Simulation summary

Calculations on wurtzite-phase GaN (biaxially strained (0%) (0001) film, coherent polarization reversal through the layered hexagonal phase) with DFT (PBEsol) yield a c-axis spontaneous polarization, half the polarization change on switching of 133.6 μC/cm².